DFT results

TiGe2O6 (001) (C2), 11.6 Å thick film by PBEsol (remark: doubtful: the cells may differ in a second way, such as a distortion that only some of them made, so their differences needn't come from the stated change) → surface energy per unit area 0.72 J m-2
L12 Fe3Pt (111) (Pm-3m), 6.4 Å thick film by PET-OMat-S (machine-learned potential) → surface energy per unit area 1.96 J m-2
IrPd2NiSi2 (11-20) (P3m1), 5.9 Å thick film by r2SCAN (remark: doubtful: it includes the strain energy of another functional's geometry) → surface energy per unit area 1.81 J m-2
CdInAlO4 (R3m), (11-20) surface, 8.4 Å film by PBE → surface energy per unit area 0.76 J m-2
NiAs-type VP (10-10) (P63/mmc), 5.3 Å thick film by r2SCAN (remark: doubtful: it includes the strain energy of another functional's geometry) → surface energy per unit area 1.66 J m-2
2H delafossite AgAlO2 (11-20), 7.2 Å thick film by MACE-MPA-0 (machine-learned potential) → surface energy per unit area 1.09 J m-2
fcc Al (111), 16.3 Å thick film by r2SCAN → surface energy per unit area 0.97 J m-2; vs measured: Al (Fm-3m): mean surface energy 0.98 J/m² (crystal-vapor)
RuCo2 (P-3m1), (0001) surface, 12.5 Å film by SevenNet-l3i5 (machine-learned potential) → surface energy per unit area 3.72 J m-2
CoPd (10-10) (R-3m), 6.1 Å thick film by MEAM (force field) → surface energy per unit area 2.01 J m-2
δ-Ni2Si (010), 7.4 Å thick film by PBEsol → surface energy per unit area 2.27 J m-2
Sb2AsS2 (110) (C2/m), 14.7 Å thick film by PBEsol → surface energy per unit area 0.58 J m-2
SnSeTe (P3m1), (11-20) surface, 8.3 Å film by r2SCAN (remark: doubtful: it includes the strain energy of another functional's geometry) → surface energy per unit area 0.26 J m-2